Task: estimate the DFT-r2SCAN result for the (001) Ag8 Cu1 surface (No. 2) (12.2 Å film).
Answer: mean distance to the nearest neighbour 2.764 Å, distance between the film's outermost nuclei 11.17 Å and shortest distance between two atoms 2.670 Å

Task: estimate the DFT-PBEsol result for Ni6TiSiGe3 (P-6m2).
Answer: density of states within about 0.4 eV of the Fermi level 0.590 states/eV per atom and energy of mixing from Ni6TiGe4 and Ni6TiSi4 in the P-6m2 structure -17.94 meV/atom

Q: What does DFT-HSE06 give for a neutral N vacancy in Y4N2S2Se (C2/m) (27-atom cell, from the pure elements) (remark: doubtful: it includes the strain energy of another functional's geometry)?
A: The formation energy is 3.7 eV.

Q: What does TM give for Ba3 Cl2 O5 Tm2 (No. 139)?
A: The largest spin moment on one atom is 1.878 μB.

Task: estimate the DFT-PBEsol result for the (11-20) surface of In4GaAs5 (R3m) (4.2 Å film).
Answer: ionization potential 5.2 eV

Q: What does r2SCAN+D3(BJ) give for the v(N)[0] defect (site 3 of 4) in Al1 B6 N7 (No. 5) (56-atom cell, from the pure elements)?
A: The formation energy is 7.7 eV.

Measurements on undoped InGaO3 (β-Ga2O3 type, C2/m) find a band gap of 3.3 eV (approximate).
Q: What does DFT-PBEsol give for the Al(Ga) defect in hexagonal InGaO3 (12.5% Al)?
A: The theoretical widest gap near the Fermi level is 1.585 eV and the theoretical gap between filled and empty levels is 1.585 eV.

Task: estimate the mBEEF result for the (10-10) surface of Y3FeAl3Sn2 (P-62m) (18.6 Å film) (remark: doubtful: it includes the strain energy of another functional's geometry).
Answer: surface energy 1.1 J/m2

Task: estimate the GAM result for the Yb(Si) defect (site 2 of 2) in moganite (silicon(IV) oxide) (1 in 12).
Answer: net spin moment of the cell 2.001 μB and largest spin moment on one atom 0.732 μB

Task: estimate the DFT-r2SCAN result for the (010) Co3 Ge3 Pd1 Si1 surface (No. 8) (5.4 Å film).
Answer: density of states within about 0.2 eV of the Fermi level 0.586 states/eV per atom

Task: estimate the DFT-PBEsol result for the (11-20) C1 Sc1 Se1 Y1 surface (No. 186) (5.4 Å film).
Answer: surface energy 1.6 J/m2

Q: What does optB86b-vdW give for ordered Zr0.75Ti0.25N (No. 139)?
A: The density of states within about 0.4 eV of the Fermi level is 0.398 states/eV per atom.

Task: estimate the DFT-r2SCAN result for the v(Co)[0] defect in B1 Co6 Sc2 (No. 225) (36-atom cell) (remark: doubtful).
Answer: spin polarisation near the Fermi level -74.63 % and net spin moment of the cell 17.78 μB

Q: What does DFT (LDA) give for the Sb(i)[0] defect in ordered Ga0.4Al0.6Sb (No. 119) (30-atom cell, from the pure elements) (remark: doubtful: it includes the strain energy of another functional's geometry)?
A: The formation energy is 3.1 eV.

Q: What does DFT (LDA) give for H3 Nb2 Se6 Ta1 (No. 8)?
A: The volume is 16 Å³/atom.

Task: estimate the DFT-PBEsol result for the (100) Si1 V7 surface (No. 139) (6.3 Å film).
Answer: density of states within about 0.2 eV of the Fermi level 1.550 states/eV per atom

Q: What does DFT-r2SCAN give for Al2 Au4 Ba1 Sn2 Sr1 (No. 74) (remark: doubtful)?
A: The density of states within about 0.4 eV of the Fermi level is 0.407 states/eV per atom.

Q: What does DFT-HSE06 give for the Ni(Cu) defect in Cu1 Ru3 Ta2 Ti2 (No. 160) (1 in 4)?
A: The density of states within about 0.4 eV of the Fermi level is 0.354 states/eV per atom.

Task: estimate the DFT-r2SCAN result for the Mo(Nb)[0] defect (site 2 of 4) in Mo1 Nb7 (No. 123) (32-atom cell, Nb-rich).
Answer: formation energy 0.1 eV

Q: What does r2SCAN+rVV10 give for K4Sc2In2PO7 (P1) (middle pair)?
A: The interaction energy of the pair (negative for attraction) is -2.777 eV.

Task: estimate the AM05 result for Au3 Ga4 La2 Zn1 (No. 115).
Answer: density of states within about 0.4 eV of the Fermi level 0.472 states/eV per atom

Task: estimate the DFT-HSE06 result for Co8 P8 Se3 Te5 (No. 1).
Answer: bulk modulus 125 GPa

Task: estimate the DFT-r2SCAN result for MgNi2As (Cmcm).
Answer: formation energy -0.3 eV/atom

Q: What does optB88-vdW give for IrCuAl2 (Cmme)?
A: The density of states within about 0.4 eV of the Fermi level is 0.089 states/eV per atom.

Task: estimate the rVV10 result for the Br(Se) defect in 1T-vanadium(IV) selenide (1 in 18).
Answer: substitution energy -0.8 eV

Task: estimate the DFT-HSE06 result for a (11-20) film of NiAuSnSb (about 10 Å thick (on the ordered crystal's own axes), with Ge for the outermost Sn).
Answer: work function 4.7 eV

Q: What does r2SCAN+rVV10 give for the (001) surface of MnCoPt2Ni2 (P2/m) (12.7 Å film)?
A: The density of states within about 0.2 eV of the Fermi level is 0.593 states/eV per atom, the spin polarisation near the Fermi level is -40.59 % and the largest spin moment on one atom is 3.808 μB.

Q: What does DFT-PBEsol give for ordered W1.5Mo0.5Cr (No. 123)?
A: The density of states within about 0.2 eV of the Fermi level is 0.569 states/eV per atom.

Q: What does DFT-r2SCAN give for a neutral H interstitial in V2O5 (Fdd2) (28-atom cell, O-rich)?
A: The formation energy is -0.2 eV.

Task: estimate the DFT-r2SCAN result for Ta substituting for Ti in Ti3Rh2In3 (P-62m) (1 in 9).
Answer: density of states within about 0.4 eV of the Fermi level 0.597 states/eV per atom

Task: estimate the DFT-r2SCAN result for the Pb(Ta) defect in Mo6 Ta1 (No. 148) (1 in 5).
Answer: substitution energy 2.9 eV

Task: estimate the HISS result for Mo2 Se1 Te7 Ti2 (No. 156).
Answer: density of states within about 0.4 eV of the Fermi level 0.088 states/eV per atom